Relaxed structures from a DFT study of F on O's site next to La on Al's site in Al2O3 (R-3c)

They can include metastable forms and reference structures, such as a clean host or a free molecule. Learned potentials proposed many of the starting structures, and made any amorphous part.

A periodic cell (Al75FLaO113, charge +1), relaxed in r2SCAN:
190
Lattice="4.7594 10.9914 -4.332 7.1392 -9.6175 -4.332 -11.8986 -1.3739 -4.332" pbc="T T T"
O -0.724 -1.47 -11.914
O 1.648 0.127 -11.908
O -0.92 1.377 -11.904
Al -0.002 0.003 -11.072
Al 0.001 -2.737 -10.58
Al -2.382 1.372 -10.587
Al 2.378 1.374 -10.587
O -4.004 -1.278 -9.756
O 5.5 -1.251 -9.755
O 3.302 -0.003 -9.759
O -4.033 1.259 -9.752
O 5.497 1.258 -9.771
O -1.657 2.852 -9.763
O -1.654 5.384 -9.752
O -1.639 -5.347 -9.717
O -3.836 -4.111 -9.724
O 0.917 -4.117 -9.734
O -1.649 -2.848 -9.74
O 3.079 -2.848 -9.748
O 0.724 -1.248 -9.744
O -1.457 0.009 -9.744
O 0.736 1.283 -9.722
O 3.106 2.865 -9.727
O -3.832 4.106 -9.748
O 0.926 4.124 -9.727
Al -4.751 -5.502 -8.907
Al 0.009 -5.487 -8.887
Al -2.372 -1.375 -8.907
Al 2.374 -1.369 -8.913
Al 7.152 -1.375 -8.906
Al -4.768 2.738 -8.9
Al 4.764 2.714 -8.928
Al -0.029 2.763 -8.921
Al -2.371 6.872 -8.903
Al -4.754 -8.249 -8.388
Al -2.381 -4.111 -8.411
Al 2.37 -4.122 -8.417
Al -4.756 -0.01 -8.426
Al -0.007 -0.003 -8.431
Al 4.779 -0.035 -8.448
Al 9.534 0.009 -8.428
Al -2.413 4.123 -8.436
Al 2.38 4.128 -8.442
Al -4.755 8.257 -8.413
O -0.927 -9.601 -7.584
O -3.108 -8.35 -7.569
O -5.476 -6.763 -7.576
O -0.734 -6.757 -7.57
O -3.298 -5.5 -7.576
O 1.45 -5.496 -7.566
O -5.479 -4.241 -7.57
O -0.736 -4.234 -7.564
O 4.012 -4.237 -7.564
O -3.108 -2.636 -7.57
O 1.637 -2.643 -7.578
O 6.398 -2.622 -7.566
O -5.672 -1.384 -7.582
O -0.926 -1.368 -7.585
O 3.836 -1.394 -7.598
O 8.605 -1.374 -7.593
O -3.116 -0.118 -7.586
O 1.644 -0.128 -7.59
O 6.424 -0.122 -7.59
O -5.5 1.477 -7.588
O -0.744 1.477 -7.578
O 4.064 1.454 -7.647
O 8.802 1.483 -7.585
O -3.319 2.74 -7.587
O 6.23 2.734 -7.584
O -5.471 4.013 -7.56
O -0.768 3.997 -7.629
O 8.786 4.004 -7.582
O -3.121 5.618 -7.59
O -5.674 6.891 -7.563
O -0.93 6.882 -7.583
O -3.108 8.148 -7.578
O 1.49 2.774 -7.48
O 3.984 4.027 -7.466
O -7.853 5.638 -7.549
O 1.657 5.56 -7.466
Al 2.432 1.288 -6.791
Al -2.376 9.635 -6.753
Al -7.129 -6.884 -6.743
Al -2.378 -6.866 -6.744
Al 2.37 -6.876 -6.738
Al -4.756 -2.75 -6.738
Al 4.753 -2.752 -6.732
Al -0.018 -2.746 -6.745
Al 9.512 -2.727 -6.73
Al 7.178 1.338 -6.743
Al -7.143 1.37 -6.734
Al -2.432 1.359 -6.743
Al -4.758 5.51 -6.73
Al -0.109 5.498 -6.732
Al 4.82 5.594 -6.738
Al 2.381 -9.616 -6.264
Al -4.76 -5.492 -6.251
Al 2.369 -1.455 -6.266
Al -2.387 -1.371 -6.262
Al 7.145 -1.384 -6.252
Al -0.117 2.681 -6.288
Al 4.877 2.679 -6.291
Al -2.426 6.911 -6.252
Al 2.379 7.01 -6.291
Al 0.001 -5.49 -6.245
Al 4.725 -5.485 -6.248
Al -7.138 -1.384 -6.249
Al -9.474 2.841 -6.237
Al -4.774 2.751 -6.245
Al 7.203 6.888 -6.247
O 3.098 -8.134 -5.411
O 0.899 -6.872 -5.389
O 5.657 -6.858 -5.389
O -1.654 -5.608 -5.392
O 3.092 -5.617 -5.407
O 7.881 -5.631 -5.434
O -8.761 -3.988 -5.414
O -4.017 -4.024 -5.39
O 0.732 -4.004 -5.417
O 5.494 -4.023 -5.405
O 3.311 -2.789 -5.417
O -6.205 -2.75 -5.412
O -1.46 -2.731 -5.43
O -8.79 -1.478 -5.409
O -4.031 -1.487 -5.415
O 0.718 -1.479 -5.42
O 5.503 -1.512 -5.412
O 3.119 -0.064 -5.404
O -6.426 0.112 -5.414
O -1.659 0.115 -5.419
O 5.743 1.316 -5.428
O -8.627 1.387 -5.437
O -3.871 1.358 -5.423
O 0.954 1.391 -5.388
O 3.338 2.225 -5.444
O -6.41 2.635 -5.388
O -1.73 2.608 -5.424
O -4.047 4.236 -5.407
O 0.276 4.207 -5.413
O 5.449 4.234 -5.393
O -1.569 5.579 -5.385
O 3.525 5.915 -5.432
O 0.745 6.724 -5.395
O 5.627 6.814 -5.384
O 3.126 8.442 -5.428
O 0.925 9.621 -5.424
La 2.399 4.135 -5.165
Al 4.747 -8.239 -4.564
Al -2.353 -4.097 -4.591
Al 2.376 -4.129 -4.567
Al -9.52 0.009 -4.576
Al -4.777 -0.005 -4.579
Al -0.02 0.005 -4.572
Al 4.801 -0.048 -4.576
Al -2.405 4.132 -4.578
Al 4.783 8.256 -4.574
Al 2.455 1.156 -4.157
Al 2.381 -6.872 -4.093
Al 4.769 -2.768 -4.082
Al -4.762 -2.743 -4.096
Al 0.02 -2.72 -4.108
Al -7.14 1.384 -4.089
Al -2.405 1.382 -4.097
Al -0.07 5.509 -4.032
Al 4.81 5.55 -4.034
O -0.912 -4.078 -3.305
O 1.667 -2.854 -3.258
O -3.107 -2.838 -3.253
O -5.487 -1.26 -3.26
O -0.728 -1.24 -3.257
O -3.309 0.012 -3.255
O -0.733 1.28 -3.254
O 1.667 -5.384 -3.25
O 3.85 -4.134 -3.242
O 4.047 -1.283 -3.235
O 1.457 -0.025 -3.239
O 4.03 1.226 -3.234
O -5.497 1.263 -3.243
F 1.604 2.688 -3.198
O -3.127 2.857 -3.244
O -0.956 4.109 -3.212
O 3.871 4.154 -3.173
O 1.578 5.388 -3.161
Al 2.393 -1.391 -2.391
Al -2.374 -1.32 -2.41
Al -0.105 2.734 -2.323
Al 0.005 -0.006 -1.916
O 0.933 -1.363 -1.079
O -1.652 -0.073 -1.092
O 0.714 1.487 -1.079

A periodic cell (Al75FLaO113, charge -1), relaxed in r2SCAN:
190
Lattice="4.7594 10.9914 -4.332 7.1392 -9.6175 -4.332 -11.8986 -1.3739 -4.332" pbc="T T T"
O -0.733 -1.474 -11.921
O 1.625 0.095 -11.928
O -0.918 1.368 -11.911
Al -0.009 0.013 -11.077
Al -0.02 -2.697 -10.624
Al -2.386 1.375 -10.585
Al 2.368 1.369 -10.591
O 0.901 -4.037 -9.84
O -1.654 -2.835 -9.75
O 0.715 -1.224 -9.771
O 3.292 0.001 -9.755
O 0.721 1.275 -9.755
O -1.622 -5.364 -9.725
O -3.825 -4.116 -9.74
O 3.099 -2.847 -9.744
O -4.031 -1.253 -9.736
O 5.477 -1.279 -9.731
O -1.467 0.011 -9.737
O 5.462 1.242 -9.723
O -4.036 1.261 -9.734
O -1.658 2.858 -9.734
O 3.087 2.854 -9.734
O -3.843 4.122 -9.742
O 0.9 4.117 -9.749
O -1.659 5.379 -9.735
Al -4.741 -5.494 -8.894
Al 0.046 -5.402 -8.87
Al -2.383 -1.36 -8.9
Al 7.134 -1.374 -8.896
Al 2.361 -1.33 -8.918
Al -4.76 2.752 -8.918
Al -0.01 2.75 -8.91
Al 4.75 2.774 -8.904
Al -2.397 6.86 -8.908
Al -4.764 -8.247 -8.42
Al -2.404 -4.103 -8.416
Al 2.314 -4.011 -8.413
Al -4.764 0.001 -8.426
Al -0.003 0.013 -8.429
Al 4.757 0.009 -8.419
Al 9.517 -0.001 -8.418
Al -2.382 4.123 -8.424
Al 2.364 4.133 -8.412
Al -4.763 8.238 -8.441
O -0.989 -9.676 -7.592
O -3.128 -8.371 -7.577
O -5.493 -6.76 -7.576
O -0.772 -6.812 -7.552
O -3.312 -5.493 -7.573
O -5.487 -4.232 -7.576
O 4.174 -4.22 -7.646
O -3.135 -2.612 -7.585
O 6.443 -2.615 -7.578
O 1.576 -2.49 -7.638
O -5.686 -1.38 -7.595
O 3.836 -1.365 -7.584
O 8.608 -1.369 -7.569
O -0.949 -1.339 -7.574
O -3.127 -0.082 -7.553
O 1.652 -0.055 -7.595
O 6.413 -0.102 -7.579
O -5.485 1.486 -7.574
O -0.722 1.488 -7.593
O 4.029 1.494 -7.578
O -3.307 2.75 -7.566
O 1.456 2.759 -7.579
O 6.207 2.761 -7.58
O -5.488 4.009 -7.564
O -0.725 4.011 -7.587
O 4.004 4.017 -7.558
O -7.87 5.622 -7.601
O -3.127 5.589 -7.557
O 1.636 5.612 -7.57
O -0.937 6.837 -7.584
O -5.684 6.887 -7.616
O -3.12 8.114 -7.581
O -0.821 -4.156 -7.521
O 8.803 1.46 -7.549
O 8.8 3.969 -7.535
La 2.274 -6.729 -7.331
Al -7.155 -6.877 -6.751
Al 4.784 -2.744 -6.752
Al 4.773 5.497 -6.75
Al -2.416 -6.889 -6.732
F 2.136 -4.495 -6.675
Al -4.775 -2.748 -6.741
Al -0.041 -2.695 -6.703
Al 9.541 -2.733 -6.729
Al -7.13 1.343 -6.744
Al -2.355 1.397 -6.743
Al 2.389 1.392 -6.742
Al 7.139 1.388 -6.748
Al -4.79 5.522 -6.742
Al 0 5.489 -6.735
Al -2.383 9.597 -6.743
Al -4.778 -5.496 -6.253
Al -7.158 -1.405 -6.282
Al -2.413 -1.354 -6.254
Al 2.381 -1.353 -6.273
Al 7.152 -1.364 -6.252
Al -4.762 2.745 -6.276
Al 0.028 2.757 -6.27
Al 4.766 2.756 -6.263
Al -2.381 6.86 -6.252
Al 7.145 6.869 -6.306
Al 2.362 -9.65 -6.212
Al 4.861 -5.492 -6.212
Al -0.133 -5.43 -6.223
Al -9.491 2.767 -6.24
Al 2.386 6.864 -6.242
O -6.444 0.063 -5.467
O -1.612 2.638 -5.467
O 5.748 -6.889 -5.395
O 0.833 -6.783 -5.357
O -1.726 -5.597 -5.393
O 7.908 -5.605 -5.39
O -8.796 -4.016 -5.418
O -4.045 -4.013 -5.408
O 5.53 -3.984 -5.405
O -6.233 -2.769 -5.428
O -1.517 -2.691 -5.384
O 3.317 -2.72 -5.415
O -8.801 -1.502 -5.427
O -4.054 -1.494 -5.42
O 0.727 -1.463 -5.421
O 5.501 -1.477 -5.423
O -1.647 0.123 -5.413
O 3.115 0.118 -5.427
O -8.614 1.35 -5.42
O 0.937 1.383 -5.418
O 5.682 1.38 -5.417
O -6.383 2.595 -5.354
O 3.121 2.64 -5.412
O 0.76 4.239 -5.42
O 5.492 4.235 -5.409
O -1.417 5.502 -5.437
O 3.31 5.491 -5.4
O 0.744 6.765 -5.402
O 5.496 6.754 -5.423
O 3.108 8.358 -5.414
O 0.923 9.596 -5.404
O 3.101 -8.231 -5.337
O 0.554 -3.964 -5.295
O -3.872 1.402 -5.319
O -4.035 4.191 -5.325
O 3.338 -5.66 -5.219
Al 2.369 -4.163 -4.689
Al 4.753 -8.25 -4.567
Al -2.4 -4.095 -4.553
Al -4.819 -0.078 -4.563
Al -9.552 -0.038 -4.577
Al 0.032 0.001 -4.576
Al 4.763 -0.002 -4.589
Al -2.272 4.145 -4.566
Al 2.399 4.116 -4.564
Al 4.764 8.241 -4.594
Al 2.41 -6.882 -4.161
Al -4.771 -2.801 -4.087
Al 4.754 -2.756 -4.091
Al -7.259 1.307 -4.117
Al -2.3 1.329 -4.104
Al 2.391 1.372 -4.098
Al 0.064 5.527 -4.079
Al 4.762 5.502 -4.091
Al -0.02 -2.744 -4.046
O 1.658 -5.383 -3.264
O 1.647 -2.852 -3.253
O 4.03 -1.263 -3.258
O 1.478 -0.011 -3.264
O -5.717 0.901 -3.265
O -0.665 1.239 -3.261
O 4.029 1.255 -3.269
O -2.696 2.87 -3.27
O -0.953 -4.117 -3.21
O 3.853 -4.095 -3.216
O -3.121 -2.863 -3.239
O -5.486 -1.397 -3.224
O -0.739 -1.255 -3.242
O -3.32 0.008 -3.241
O 1.688 2.86 -3.247
O 3.869 4.12 -3.224
O -0.766 4.179 -3.223
O 1.703 5.398 -3.238
Al -2.395 -1.373 -2.4
Al 2.377 -1.388 -2.422
Al 0.045 2.747 -2.411
Al -0.001 -0.005 -1.93
O 0.914 -1.376 -1.101
O -1.65 -0.113 -1.084
O 0.742 1.471 -1.096
